Calculated properties

Compound & Space group & measured & Theory & Shear elastic modulus [GPa] & Elastic modulus (E) [GPa] \\
\hline
L10 silver antimony telluride & - & - & r2SCAN+rVV10 & 22 & 59 \\
ThPt3 & P63/mmc & - & r2SCAN & 51 & 141 \\
Be2ZnN2 & R-3m & - & r2SCAN & 50 & 136 \\
HfLuN2 & Fd-3m & - & r2SCAN & 179 & 428 \\
NiPdCuIn & Pmmm & - & r2SCAN & 63 & 167 \\
Al14Th6Y2KTe2 & R-3m & - & r2SCAN & 46 & 112 \\
GaRu2Dy2Si3 & Amm2 & - & r2SCAN & 79 & 197 \\
RuHf2Sb2 & P-4m2 & - & r2SCAN & 46 & 121 \\
Al13Mg16 & I-43m & - & r2SCAN & 29 & 75 \\
SrB2C2 & I4/mcm & - & r2SCAN & 98 & 237 \\
MgP4O11 & P-1 & - & r2SCAN+rVV10 & 30 & 69 \\
LiIn2AlSb2Te2 & P-421m & - & r2SCAN+rVV10 & 18 & 46 \\
Ru2BaSb2 & I4/mmm & - & r2SCAN+rVV10 & 38 & 97 \\
ThGa6Te8 & P6_3/mmc & - & r2SCAN+D4 & 12 & 31 \\
SnSrTe2 & Pm & - & r2SCAN & 15 & 37 \\
CuReO4 & Pnma & - & r2SCAN & 14 & 37 \\
CaTe (calcium telluride) & P6_3/mmc & - & r2SCAN & 8 & 23 \\
ZnW7 & Im-3m & - & r2SCAN & 131 & 342 \\
PdErSb & P6_3mc & PdErSb (half-Heusler, F-43m): Young's modulus 123 GPa (polycrystal, spark plasma sintered, PEM) & r2SCAN & 45 & 116 \\
Ba10Ge2O11 & R-3m & - & r2SCAN+rVV10 & 37 & 96 \\
Ni2La & P6_3/mmc & - & r2SCAN & 23 & 64 \\
Ga2ZnCu4GeS8 & P-42m & - & r2SCAN+rVV10 & 38 & 99 \\
Ga3Pt4Ge5 & P-43m & - & r2SCAN & 27 & 75 \\
Y6Cu23 & Fm-3m & - & r2SCAN & 38 & 102 \\